Calculated properties

We ran RPBE on N diffusion within the Σ5 symmetric tilt grain boundary with (210) boundary plane and [001] tilt axis in fcc Ir (remark: the same calculation in r2SCAN missed its lab check) and found that its interstitial N Em ∥ [001] is 0.53 eV and its interstitial N Em ∥ [1-20] is 1.12 eV.